DFT results

When N on O's site near the interface of amorphous Al2O3 on amorphous InGaZn4O7 (2.2 Å into the amorphous InGaZn4O7 from interface 1, at a site bonded to 4 Zn) is calculated with DFT-HSE06 (remark: one site in one model; includes a wider rearrangement of the stack; not converged with the cell's size; this method missed its lab check), the effective correlation energy U (charge +4) is 0.63 eV, the effective correlation energy U (charge +3) is -0.57 eV, the effective correlation energy U (charge +2) is 0.84 eV and the effective correlation energy U (charge +1) is -1.37 eV.

We ran r2SCAN+rVV10 on Al0.67Sc0.33N (wurtzite), Zn content 4.17% and Si content 4.17% of cation sites (σ = 0, Al28Sc16Si2Zn2N48 SQS (one configuration), lowest path found for P reversal of 48 f.u., no constraint on the path) (remark: not checked against measurements) and found that its switching barrier is 68.0 meV per formula unit.

We ran HSE06 on r2SCAN geometries on an O atom (bonded to 1 Ga and 3 Zn at 1.84 to 2.13 Å) in amorphous Ga-Zn oxide (Ga:Zn = 1:2) (defect-free, quenched sample 6) (remark: such values missed their lab check; a learned potential made the glass; the sign means little, as η is near 1) and found that its quadrupole coupling C_Q of ¹⁷O is 2.29 MHz.

When a Zn atom (with a share of the trapped electrons; neighbours O at 1.95 and 2.13 Å; H at 1.64 Å; nearest metal Zn at 2.40 Å; 1.6 Å from the defect) at an O vacancy holding one H (charge -1; as H on metal; the missing O was bonded to 1 Ga and 3 Zn; nearest metals Zn at 1.6 Å, Zn at 2.2 Å, Zn at 2.2 Å, Ga at 2.3 Å and Zn at 3.3 Å) in non-crystalline Ga-Zn oxide of metal composition Ga:Zn = 1:5 is calculated with LAK on r2SCAN geometries (remark: such values missed their lab check; a learned potential made the glass; it may ionize in a larger cell; metals trap two of the electrons, and in HSE06 such forms are almost never as stable as charge +1), the quadrupole coupling C_Q of ⁶⁷Zn is 24.5 MHz and the field-gradient asymmetry η is 0.49.